{"formula": "Zn on Hf's site near the interface of amorphous HfO2 on amorphous InGa3Zn2O8", "case": "1.0 Å into the amorphous HfO2 from interface 1, at a site bonded to 5 O", "xc": "HSE06 hybrid DFT", "remark": "one site in one model; involves a charge at which the stack's own anions bond to each other; this method missed its lab check; includes rebonding", "vertical charge transition level above the VBM of amorphous InGa3Zn2O8 (charge +1 → 0) [eV]": 3.32, "lattice relaxation energy following the vertical +1 → 0 transition [eV]": 1.76, "configuration coordinate displacement ΔQ for the +1/0 transition [amu^½ Å]": 9.8}